DFT results

| Compound | Space group | System | Functional | N(E) within ~0.4 eV of E_F [states/eV per atom] |
|---|---|---|---|---|
| La5Ge2Sb | Fmmm | neutral Ge interstitial, 32-atom cell | DFT (r2SCAN) | 0.901 |
| Ba4La3YTe8 | R-3m | neutral vacant Ba site (VBa) (site 2 of 2), periodic cell with 32 atoms | DFT (r2SCAN) | 0.462 |